the transition state of the gas-phase oxidative addition IrCl3 + CH3CH2I → Ir(C2H5)Cl3I, singlet path by ωB97X-D3(BJ) → imaginary frequency ν‡ (absolute value) 72 cm^-1, internuclear distance R(Ir–H) of the additional bond between the two reactant fragments 1.87 angstrom, Mayer bond order for the additional inter-reactant Ir-H bond 0.23, internuclear distance R(Cl–I) of the additional bond between the two reactant fragments 4.92 angstrom, Mayer bond order for the additional inter-reactant Cl-I bond 0.14, Hirshfeld charge of the first reactant fragment -0.18 e
glassy HfF₄, ligand transfer F* + CCl4 → Cl* + CFCl3, which hands Cl to a top Hf atom (originally bonded to 6 F), 1.39 nm² slab cell by ωB97M-V//r²SCAN+rVV10 (remark: r2SCAN+rVV10 missed its lab check on barriers; one site of one small amorphous model; the saddle may be that of another motion) → barrier height measured from the adsorbed state 0.73 eV, transition-state energy relative to the separated reactants 0.24 eV, barrier for the reverse step, starting from the adsorbed products 0.55 eV, overall barrier including desorption (largest rise from any state to a later one) 0.73 eV
the gas-phase ligand exchange SiHCl3 + Si(CH3)3(N(CH3)2) → SiHCl2N(CH3)2 + SiCl(CH3)3 by PBE0-D3(BJ)//ωB97X-D3(BJ) (remark: not checked against measurements) → ΔrH(298 K) -42.6 kJ mol⁻¹
Hf_Zn point defect close to the interface of amorphous HfO₂ on amorphous InGaZn₄O₇, 1.5 Å into the amorphous InGaZn4O7 from interface 1, at a site bonded to 4 O, Fermi level at the VBM of amorphous InGaZn4O7, against hcp Hf and hcp Zn by HSE06 hybrid DFT (remark: one site in one model; includes a wider rearrangement of the stack; not converged with the cell's size; a hybrid's energy for a metal is a doubtful reference; not checked against measurements) → formation energy (q = +2) -10.48 eV
the reaction Si2H6* → 2 SiH3* on Si-terminated TaSi2(10-12) precovered with 6.5 I per nm², 1.53 nm² cell by rev-vdW-DF2 (remark: not checked against measurements; the surface itself rearranges; an adsorbed state may be short-lived; the layer rearranges into a higher form than its reference, and a lower one may exist; the search may have missed a lower arrangement of the layer) → ΔEr (each adsorbed species calculated separately) 1.30 eV
amorphous In-Ga-Zn oxide (In:Ga:Zn = 1:3:6), O atom (neighbours Ga at 1.86 Å (which has 4 O), Zn at 1.91 Å (4 O), Zn at 2.00 Å (4 O), Zn at 2.14 Å (5 O); 3.31 Å from the defect) at an O vacancy with one H 3.7 Å away (charge -1; as H on metal; the missing O was bonded to 1 Ga and 3 Zn; the metals nearest to the vacant site are Ga at 1.3 Å, Ga at 1.7 Å, Zn at 2.3 Å, Zn at 3.3 Å and Zn at 3.4 Å) by HSE06 on r²SCAN geometries (remark: such values missed their lab check; a learned potential made the glass; metals trap two of the electrons, and in HSE06 such forms are almost never as stable as charge +1) → NQCC C_Q for ¹⁷O 2.19 MHz, EFG asymmetry parameter η 0.69
Ru in P6₃/mmc, No. 194, F-H pair (F off-centre on a vacant Ru site and interstitial H), supercell, N_sites = 96 by PBEsol on rescaled r²SCAN geometries (remark: not checked against measurements; may include binding to the vacancy beside F; the interaction reaches far, so further shells and periodic images may matter) → maximum binding energy among the configurations examined (attraction positive) 0.465 eV
bare wurtzite ZnO(10-10), surface Zn atom (bonded to 2 O, and to 2 F of the adsorbate; 0.2 Å above the adsorbate-free surface's top heavy atom) beside intact adsorbed MoF6, coverage 0.75 per nm² by r²SCAN ΔSCF on r²SCAN+rVV10 geometries (remark: its lab check passed, but had no case like this; at best metastable, as a reacted form is lower; a bond of the surface opens) → Zn 2p3/2 core-level shift with respect to the substrate line 0.99 eV, Zn 2p3/2 initial-state shift vs. the substrate line 0.50 eV, Zn 2p3/2 core-level shift from the substrate line (final-state part only) 0.49 eV
Al3/H-Si(111), with one H on every top Si atom by r²SCAN+rVV10 (remark: this method missed its lab check; reactions weren't searched for, so a lower one may exist) → energy of the surface-bond-breaking configuration relative to the lowest-energy intact configuration -2.34 eV
gas-phase ion-pair formation e⁻ + CrCp(CO)(NO) → Cr(CO)(NO)⁺ + Cp⁻ + e⁻ by B2GP-PLYP-D3(BJ)//ωB97X-D3(BJ) (remark: not checked against measurements) → Eth (thermochemical, 0 K) 8.56 eV
Al7BN8 in Cm, Mn on Al's site, an ordered alloy, on the 4b site with 4 N neighbours at a mean 1.90 Å by r²SCAN with HSE06 band edges (remark: a charge may not be stable; the carriers may be the host's own; this method missed its lab check) → lowest stable defect charge state -2 e
Ru diffusion along the coincidence interface of Cu(111) with β-Si₃N₄(0001), 9:1 lattice match, 0° rotation, strains of -0.3% and -0.3% in Si₃N₄ by RPBE (remark: the same calculation in r2SCAN missed its lab check; an idealized interface) → Q along [1̄01] (formation + migration) 2.17 eV, Q along [12̄1] (formation + migration) 2.17 eV
monoclinic ZrO₂(001) hydroxylated to 7.5 bridged OH groups/nm², Hf atom (in C4H13HfN2O; bonded to 2 N and O, and to 3 O of the surface) of the adsorbed product of the step O-Hf(NMe2)3* + H2O → O-Hf(NMe2)2(OH)* + HNMe2 (earlier: Hf(NMe2)4 binds at O-H and loses NMe2 as HNMe2), areal coverage of 0.93 per square nanometer by HSE06 ΔSCF on r²SCAN+rVV10 geometries (remark: its lab check passed, but had no case like this; its calibration, in a metal, may not carry over; the product may have lower forms; less sure for a transition metal in a compound) → binding energy Eb of the hafnium 4f7/2 level with respect to the vacuum level of the surface without adsorbates (calibrated to one measured line) 20.67 eV
4H-SiC in P6₃mc, No. 186, sulfur incorporated on the carbon sublattice complexed with a silicon-site vacancy (S_C–V_Si), 4H polytype, charge +1, spin 3/2, on the hexagonal site of Si and the quasi-cubic site of C, about Cs symmetry, nucleus: Si with 4 C at 1.85 to 1.89 Å, 1.85 Å from the atom with the most spin, mean of 2 alike by PBEsol on HSE06 geometries (remark: a state with opposed spins is lower; the ground state is unsure; the isotropic part lacks core polarization) → A_iso(²⁹Si) 8.21 MHz, silicon-29 dipolar hyperfine coupling constant (A∥ − A_iso)/2 0.06 MHz
amorphous oxide with a metal composition of In:Ga:Zn = 1:2:1, Ga atom (bonded to 4 O; 3.40 Å from the defect) at interstitial H (charge +1; as a hydroxyl; nearest metals Ga at 2.5 Å, Zn at 2.5 Å, Zn at 2.6 Å, In at 2.8 Å and Ga at 3.0 Å) by r2SCAN meta-GGA (remark: not checked against measurements; a learned potential made the glass; without the cell's charged background, about 0.2 eV higher per unit of positive charge; with the core hole its sign may differ) → initial-state chemical shift of the Ga 1s binding energy from its mean in the defect-free film 0.32 eV, initial-state ΔBE(Ga 1s) vs. the same atom without the defect 0.11 eV
amorphous oxide of Ga and Zn in the atomic ratio 1:5, O atom (bonded to 4 Zn; 1.51 Å from the defect) at an O vacancy holding one H (charge +1; as H on metal; the missing O was bonded to 1 Ga and 3 Zn; nearest metals Zn at 1.9 Å, Ga at 2.0 Å, Zn at 2.0 Å, Zn at 2.4 Å and Zn at 3.1 Å) by HSE06 on r²SCAN geometries (remark: such values missed their lab check; a learned potential made the glass) → NQCC C_Q for ¹⁷O -2.36 MHz
amorphous Ga-Zn oxide (Ga:Zn = 2:1), O atom (bonded to 2 Ga and 1 Zn; 2.81 Å from the defect) at interstitial H (charge -1; as H on metal; nearest metals Ga at 1.7 Å, Ga at 1.8 Å, Zn at 2.7 Å, Zn at 3.0 Å and Ga at 3.1 Å) by HSE06 on r²SCAN geometries (remark: such values missed their lab check; a learned potential made the glass; usually not the lowest form at this charge) → NQCC C_Q for ¹⁷O 5.42 MHz
TiSi2 in Cmcm, Ge on Ti's site, rich limits set by the pure elements or spontaneous vacancies, ignoring other compounds by r2SCAN meta-GGA (remark: not checked against measurements) → solution energy of Ge under Ti-rich conditions, relative to bulk Ge 5.08 eV, solution energy of Ge under Si-rich conditions, relative to bulk Ge 3.66 eV
the reaction ScCp2Cl(g) + 19/4 [AlH(CH3)2]2(g) → Al3Sc(s) + 2 AlCp(g) + 7/2 Al(CH3)3(g) + AlCl(g) + 1/2 H2(g) + 17/2 CH4(g) by ωB97M-V with measured sublimation enthalpies and rev-vdW-DF2's formation energy of the solid (remark: this method missed its lab check) → 298 K reaction enthalpy 2.21 eV
added helium atom in amorphous Ta₃₆Si₁₄N₅₀, in one cell, at the highest saddle of the easiest endless path, with nearby atoms Si 1.85, N 1.93, N 2.03, Si 2.11, Ta 2.63, Ta 2.69 Å away by r2SCAN meta-GGA (remark: a learned potential made the glass) → Bader charge QB of helium -0.10 e, approximate V̄_He per atom 6.1 Å3, maximum host-atom displacement d_max (found for nitrogen) 0.40 angstrom
zinc-blende GaSb in F-43m, Sb on Ga's site, net spin 0 μB at charge +2 and 1 μB at charge +1 by HISS (remark: such values missed their lab check) → vertical emission energy for radiative electron capture at charge state +2 0.46 eV, vertical absorption energy for exciting an electron from the defect at charge +1 to the conduction band 0.66 eV, photon energy of vertical emission on hole capture at charge +1, if radiative 0.42 eV, vertical photoionisation energy for hole release from charge state +2 0.62 eV
H/Cu(111) at a coverage of 18.2 atoms/nm², recoil ejection of CuH from the surface, outward-normal kick to the whole CuH group incl. shared ligands, 9 Cu-Cu, 2 Cu-H and 2 H-Cu bonds to the surface, Cu 0.85 Å below the highest atom, 0.66 nm² cell, 0 K by r2SCAN meta-GGA → avg. Bader charge (bonded Cu neighbors, pre-kick) 0.16 e, avg. Bader charge (bonded H neighbors, pre-kick) -0.23 e
zinc-blende BN, titanium incorporated on the boron sublattice (Ti_B), charge -1, spin 1, about Td symmetry, nucleus: B with 4 N at 1.49 to 1.59 Å, 2.61 Å from the atom with the most spin, mean of 12 alike by HSE06 hybrid DFT (remark: in a test radical the isotropic part was over 25% off the all-electron value) → a_iso(¹¹B) 7.01 MHz, b(¹¹B) (A∥ = a + 2b) 1.09 MHz
Ce(C₂O₄)₂(OH)(H₂O)₄²⁻ (aq), capped square antiprismatic, doublet, ligand bound by 4 carboxyl O; ligand, in any protonation state: oxalate by ωB97M-V/SMD//B3LYP-D4 with 12 explicit outer waters → net IAO charge on the outer-sphere waters -0.39 e
gaseous LaCl3(thf)⁺, doublet, cation of: trichloro(tetrahydrofuran)lanthanum by ωB97X-D3(BJ) → distance from the La centre to the nearest ligand Cl atom 2.540 angstrom, center-to-ligand d_max(La–Cl) 2.727 angstrom, La–O distance 2.414 angstrom, smallest Cl–La–Cl bond angle 57 deg, largest ∠Cl–La–Cl 125 deg, smallest Cl–La–O valence angle 93 deg
CH₃OH* → CH₃O* + H* step on an Rh(111) slab with 2.5 Me-amd per nm² already adsorbed, 1.57 nm² cell, Me-amd: N,N'-dimethylacetamidinate by harmonic transition-state theory on optB88-vdW//rev-vdW-DF2 (remark: the same calculation in rev-vdW-DF2 missed its lab check on clean surfaces' barriers; any barrier to entering the layer is left out) → log10 γ (reaction probability per gas-phase collision with the surface, no blocking by the layer, 300 °C) -2.3
pre-reaction complex of the gas-phase protolysis B(CH₃)₃ + CH₃CH₂OH → B(CH₃)₂(OCH₂CH₃) + CH₄, spin singlet by PBE0-D3(BJ)//ωB97X-D3(BJ) (remark: not checked against measurements) → relative enthalpy at 298 K (vs. separated reactants) -21.2 kJ mol⁻¹
zinc blende GaN with Li on 12.5% of the cation sites and Ti on 25% of the cation sites, stress-free, one quasi-random Ga30Ti12Li6N48 cell by DFT-LDA (remark: not checked against measurements) → lattice parameter a 4.483 angstrom
Zn6 on θ-TaN(0001) terminated by a full NH layer in place of the next N, putative global minimum, unreacted with the surface by r²SCAN+rVV10 (remark: this method missed its lab check; includes a change of depth between the clusters; a larger cell may hold a lower, longer shape; the program warned about an electronic state; the slab's magnetism may be an artefact; an idealized termination) → energy to split into supported clusters of 4 and 2 atoms 1.78 eV
PdSi in Pnma, free-standing 1.68 nm thick (100) film, 24 atomic layers, both faces Si-terminated and cut 0.97 Å above the next Pd layer, 300 K, current along [010] by RPBE on rescaled r²SCAN geometries (remark: not checked against measurements) → width-normalized ballistic conductance at ΔEF = -0.2 eV 9.05 G₀/nm, width-normalized ballistic conductance at ΔEF = -0.1 eV 8.71 G₀/nm, width-normalized ballistic conductance at ΔEF = +0.1 eV 8.25 G₀/nm, width-normalized ballistic conductance at ΔEF = +0.2 eV 8.36 G₀/nm
AlN, oxygen incorporated on the nitrogen sublattice complexed with zirconium incorporated on the aluminum sublattice (O_N–Zr_Al), charge +1, spin 1/2, about Cs symmetry, nucleus: Zr with 4 N at 2.04 to 2.69 Å and 1 O at 2.20 Å, part of the defect and with the most spin by HSE06 hybrid DFT (remark: hardly checked against measurements for such a metal; much of the isotropic part may be the PAW potential's error; the isotropic part is numerically unsure by about 3 MHz; the orbital term is left out, and may be large; the isotropic part lacks core polarization) → A(⁹¹Zr) principal value (smallest in magnitude) 69.5 MHz, intermediate-magnitude principal value of the ⁹¹Zr hyperfine tensor 91.1 MHz, A(⁹¹Zr) principal value (largest in magnitude) 144 MHz
Si-rich a-SiN:H (13% H) containing one added Ga atom, mean of per-cell minimum-energy sites by DD-PBE0 on r²SCAN geometries (remark: not checked against measurements; the glass is a bond-switching model; a charge between them is left out, as it didn't stay on the guest) → (+/3+) transition level above the valence band 0.22 eV